First-principles data

| formula | symmetry | case | theory | ⁶⁹Ga quadrupole coupling constant [MHz] | net spin within the atom's Voronoi cell [electrons] |
|---|---|---|---|---|---|
| beta-Ga2O3 | C2/m | C on O's site next to Zn on Ga's site, charge 0, spin 1/2, on the Ga site with 4 O at a mean 1.84 Å and the O site with 3 Ga at a mean 1.87 Å, about C1 symmetry, nucleus: Ga with 4 O at 1.80 to 2.00 Å, 2.8 Å from the atom with the most spin | DD-PBE0 on HSE06 geometries | 50.0 | 0.012 |